Calculated properties

* KSnH(100) surface (space group Ama2), 11.7 Å thin film: TASK ionisation energy 2.56 eV